DFT results

monolayer WS2 on a polar monolayer of α-In2Se3-type Ga2S3, 2×2 on √3×√3 cells, rotated by 30°, the polar layer strained to fit | r2SCAN+rVV10 (remark: not checked against measurements) | biaxial strain of the α-In2Se3-type Ga2S3 layer: 1.99 % | magnitude of the electrostatic potential step across a lone α-In2Se3-type Ga2S3 layer on this lattice: 1.535 V | WS2 layer biaxial strain: 0.00 %